First-principles data

According to transition-state theory on rev-vdW-DF2//r2SCAN+rVV10 (no better than guessing on published processes), the initial uptake of tricarbonyl(trimethylenemethane)ruthenium after the inhibitor 3-hexyne (100 Pa; a full layer wherever it stays) on bare C54-TiSi2(001) versus amorphous SiO2 with 4.1 OH per nm² (precursor at 10 Pa) (remark: this method missed its lab check on sticking probabilities; first steps on ideal surfaces, not a film's selectivity; one patch of a glass that a learned potential made; the limits are for a further step that takes 1 s or no time; the reference surface relaxed to a lower form; the slab has a lower form; this approach missed its lab check on selectivity; uptake on TiSi2(001) is rough) has a lower limit of log10 of the uptake rate on TiSi2(001) over that on SiO2 (150 °C) of -14.4, a lower limit of log10 of the uptake rate on TiSi2(001) over that on SiO2 (250 °C) of -14.5, a lower limit of log10 of the uptake rate on TiSi2(001) over that on SiO2 (350 °C) of -14.3, a upper limit of log10 of the uptake rate on TiSi2(001) over that on SiO2 (150 °C) of -11.7, a upper limit of log10 of the uptake rate on TiSi2(001) over that on SiO2 (250 °C) of -7.4 and a upper limit of log10 of the uptake rate on TiSi2(001) over that on SiO2 (350 °C) of -4.3.